According to HSE06 ΔSCF, a Si atom (bonded to 3 Si at 2.28 to 2.33 Å; 2.7 Å from the defect's centre; 2.2 Å into the Si from the interface) at C on Si's site with added H (charge -1; 3.8 Å into the Si from the interface) in a stack of SiO2 on Si(001) (remark: atoms' shifts narrowly missed their lab check; one small model of the interface; the frozen core made Si's shifts 12% too large in test molecules) has a Si 2p binding energy shift with respect to the average in the interior of defect-free silicon of -1.65 eV.